Task: estimate the r2SCAN result for AgAlBaGe<sub>2</sub> [I-4m2, no. 119].
Answer: crystallographic density D<sub>x</sub> 6.114 g/cm3, ⟨d<sub>NN</sub>⟩ 2.817 Å, a-axis length 4.559 Å, c-axis length 10.91 Å and ⟨d<sub>NN</sub>⟩ (Al site, 4-fold coordination) 2.685 Å

Task: estimate the r2SCAN result for Cd2HgZnSe4 [R3m].
Answer: crystallographic density D<sub>x</sub> 6.105 g/cm3, ⟨d<sub>NN</sub>⟩ 2.582 Å, a-axis length 4.252 Å, c-axis length 42.04 Å and ⟨d<sub>NN</sub>⟩ (Se site, 4-fold coordination) 2.614 Å

Task: estimate the PBEsol result for Ga<sub>2</sub>LaSr [Amm2, no. 38].
Answer: crystallographic density D<sub>x</sub> 5.392 g/cm3, ⟨d<sub>NN</sub>⟩ 2.931 Å, a-axis length 4.286 Å, b lattice parameter 4.538 Å, c-axis length 11.59 Å and ⟨d<sub>NN</sub>⟩ (La site, 6-fold coordination) 3.224 Å

Task: estimate the r2SCAN result for W2IrRu [P4/mmm].
Answer: crystallographic density D<sub>x</sub> 18.53 g/cm3, ⟨d<sub>NN</sub>⟩ 2.741 Å, a-axis length 2.771 Å, c-axis length 7.715 Å and ⟨d<sub>NN</sub>⟩ (Ru site, 12-fold coordination) 2.745 Å

Task: estimate the r²SCAN+rVV10 result for CaMgIn2I6 [Pm].
Answer: crystallographic density D<sub>x</sub> 4.509 g/cm3, ⟨d<sub>NN</sub>⟩ 3.056 Å, a-axis length 9.102 Å, b lattice parameter 4.424 Å, c-axis length 9.737 Å and angle between the a and c axes of the conventional cell 97.62 deg

Q: What does r2SCAN give for C<sub>5</sub>Sn<sub>3</sub> [R3m, no. 160]?
A: The crystallographic density D<sub>x</sub> is 6.214 g/cm3, the ⟨d<sub>NN</sub>⟩ is 1.957 Å, the a-axis length is 3.408 Å, the c-axis length is 33.17 Å and the ⟨d<sub>NN</sub>⟩ (C site, 4-fold coordination) is 2.050 Å.

Task: estimate the r2SCAN result for Cu<sub>2</sub>Sb [Fm-3m, no. 225].
Answer: crystallographic density D<sub>x</sub> 7.588 g/cm3, ⟨d<sub>NN</sub>⟩ 2.605 Å, a-axis length 6.017 Å and ⟨d<sub>NN</sub>⟩ (Cu site, 4-fold coordination) 2.605 Å
Measurements on Cu2Sb (P4/nmm) find a density of 8.339 g/cm³.

Task: estimate the r2SCAN result for Sn<sub>2</sub>Rh<sub>3</sub>Y [P6mm, no. 183].
Answer: crystallographic density D<sub>x</sub> 8.947 g/cm3, ⟨d<sub>NN</sub>⟩ 2.708 Å, a-axis length 5.678 Å, c-axis length 4.221 Å and ⟨d<sub>NN</sub>⟩ (Y site, 6-fold coordination) 2.958 Å

Task: estimate the r2SCAN result for Zn<sub>3</sub>Fe<sub>2</sub> [P-3m1, no. 164].
Answer: crystallographic density D<sub>x</sub> 6.954 g/cm3, ⟨d<sub>NN</sub>⟩ 2.435 Å, a-axis length 4.131 Å, c-axis length 4.974 Å and mean first-shell distance ⟨R⟩ for the Zn site 2.691 Å

Task: estimate the PBEsol result for PtPdBa<sub>2</sub>Te<sub>2</sub> [Pc, no. 7].
Answer: crystallographic density D<sub>x</sub> 8.160 g/cm3, ⟨d<sub>NN</sub>⟩ 2.932 Å, a-axis length 6.497 Å, b lattice parameter 6.498 Å, c-axis length 8.650 Å and angle between the a and c axes of the conventional cell 112.1 deg

Q: What does r2SCAN give for ordered Ga<sub>0.6</sub>Al<sub>0.4</sub>N [I-4m2, no. 119]?
A: The crystallographic density D<sub>x</sub> is 5.035 g/cm3, the ⟨d<sub>NN</sub>⟩ is 1.919 Å, the a-axis length is 3.147 Å, the c-axis length is 22.20 Å and the ⟨d<sub>NN</sub>⟩ (Ga site, 4-fold coordination) is 1.944 Å.

Q: What does r2SCAN give for Nb<sub>3</sub>Mo<sub>5</sub> [P4/mmm, no. 123]?
A: The crystallographic density D<sub>x</sub> is 9.581 g/cm3, the ⟨d<sub>NN</sub>⟩ is 2.749 Å, the a-axis length is 3.197 Å, the c-axis length is 12.86 Å and the ⟨d<sub>NN</sub>⟩ (Mo site, 8-fold coordination) is 2.764 Å.

Q: What does rVV10 give for MgO4 [P2/m]?
A: The crystallographic density D<sub>x</sub> is 2.433 g/cm3, the ⟨d<sub>NN</sub>⟩ is 1.547 Å, the a-axis length is 2.813 Å, the b lattice parameter is 2.809 Å, the c-axis length is 7.628 Å and the angle between the a and c axes of the conventional cell is 90.29 deg.

Q: What does r2SCAN give for Nb3Ru2Mo4 [P-3m1]?
A: The crystallographic density D<sub>x</sub> is 10.06 g/cm3, the ⟨d<sub>NN</sub>⟩ is 2.717 Å, the a-axis length is 4.485 Å, the c-axis length is 8.189 Å and the ⟨d<sub>NN</sub>⟩ (Ru site, 14-fold coordination) is 2.921 Å.

Q: What does r2SCAN give for LaRuRh2B [P4/mmm]?
A: The crystallographic density D<sub>x</sub> is 9.835 g/cm3, the ⟨d<sub>NN</sub>⟩ is 2.302 Å, the a-axis length is 4.245 Å, the c-axis length is 4.277 Å and the ⟨d<sub>NN</sub>⟩ (La site, 12-fold coordination) is 3.009 Å.

Task: estimate the r2SCAN result for cubic TaC ((110)-plane biaxial strain: +0.8%).
Answer: crystallographic density D<sub>x</sub> 14.27 g/cm3, ⟨d<sub>NN</sub>⟩ 2.234 Å, shortest C–X distance (X in the first shell) 2.234 Å, largest C–ligand distance in the first coordination shell 2.249 Å and ε<sub>⊥</sub> (normal to the (110) plane) -0.543 %
Measurements on unstrained TaC (Fm-3m) find a density of 14.3 g/cm³ (298 K).